Simulation summary

Q: What does hybrid DFT (HSE06) give for the Va_Si-Sb_Si associate in diamond cubic Si (in the lowest form on its migration path) (remark: a rival form or path lies close; the same calculation in r2SCAN missed its lab check)?
A: The defect relaxation volume in charge state -1 at EF = E_VBM is -12.0 Å^3 and the relaxation volume ΔV_rel of the -1 charge state, Fermi energy at the conduction band edge is -9.2 Å^3.

Q: What does a collision-limit estimate on PBE0-D3(BJ) give for the gas-phase reaction WCl5(thf) → WCl5 + THF (thf: tetrahydrofuran) (remark: not checked against measurements; spin-orbit coupling is treated only roughly)?
A: The log10 k∞ (s⁻¹), upper bound, 200 °C is 8.7, the log10 k∞ (s⁻¹), upper bound, 300 °C is 10.5 and the log10 k∞ (s⁻¹), upper bound, 400 °C is 11.7.